DFT results

TaWO₄ [Cm], neutral W-site vacancy, 36-atom cell; rev-vdW-DF2; electronic density of states near the Fermi level (within about 0.4 eV) 0.259 states/eV per atom